With r2SCAN+rVV10, we obtain for the reaction O-GaCl2* + H2O → O-GaCl(OH)* + HCl (co-reactant's ligand exchange; following O-H* + GaCl3 → O-GaCl2* + HCl; the grafted Ga is bonded to one O and one OH of the surface) on OH-functionalized amorphous InGaZnO4 (6.9 groups/nm²) (1.16 nm² supercell) (remark: one patch of a glass that a learned potential made) a final length of the Ga-O bond formed in the reaction of 1.78 angstrom.
Calculations on the reaction Hf-O-H* + GaMe3 → Hf-O-GaMe2* + CH4 (next cycle's ligand exchange; following O-H* + HfCl4 → O-HfCl3* + HCl and then O-HfCl3* + H2O → O-HfCl2(OH)* + HCl and then O-HfCl2(OH)* + H2O → O-HfCl(OH)2* + HCl and then O-HfCl(OH)2* + H2O → O-Hf(OH)3* + HCl; the grafted Hf is bonded to one O and one OH of the surface) on hydroxylated (101) surface of α-cristobalite SiO2, 4.9 OH nm⁻², all single silanols (1.63 nm² surface cell) with r2SCAN+rVV10 yield a Ga–O distance for the bond formed in the reaction, in the product of 1.84 angstrom.
With r2SCAN+rVV10, we obtain for the reaction (O)2GaEt* + H2O → (O)2Ga(OH)* + C2H6 (co-reactant's ligand exchange; following O-H* + GaEt3 → O-GaEt2* + C2H6 and then O-H* + O-GaEt2* → (O)2GaEt* + C2H6; the grafted Ga is bonded to two O and two OH of the surface) on β-Ga2O3(010), hydroxylated, terminal OH 5.8 nm⁻², bridging OH 5.8 nm⁻² (1.37 nm² surface cell) a Ga–O distance for the bond formed in the reaction, in the product of 1.83 angstrom and a H–O distance for the bond formed in the reaction, in the product of 0.96 angstrom.
With r2SCAN+rVV10, we obtain for the reaction O-H* + O-GaMe2* → (O)2GaMe* + CH4 (later ligand exchange; following O-H* + GaMe3 → O-GaMe2* + CH4; the grafted Ga is bonded to one O and one OH of the surface) on hydroxylated wurtzite ZnO(0001) with 5.6 bridging OH/nm² (1.08 nm² surface cell) (remark: may be largely strain; the polar slab has an unscreened field) a Ga–O distance for the bond formed in the reaction, in the product of 1.87 angstrom.
Calculations on the reaction GaMe3 → GaMe2* + Me* (GaMe3 = trimethylgallium) on amorphous HfO2 with 6.7 OH per nm² (1.19 nm² cell) with r2SCAN+rVV10 (remark: one patch of a glass that a learned potential made) yield a Ga-O distance of the bond formed in the reaction, in the product geometry of 2.03 angstrom and a C-Hf distance of the bond formed in the reaction, in the product geometry of 2.33 angstrom.
With r2SCAN+rVV10, we obtain for the reaction O-H* + GaCl3 → O-GaCl2* + HCl on a-Al2O3 slab with 7.2 surface OH per nm² (1.11 nm² supercell) (remark: one patch of a glass that a learned potential made; other bonds change too; the slab has a lower form) a Ga-O distance of the bond formed in the reaction, in the product geometry of 1.85 angstrom.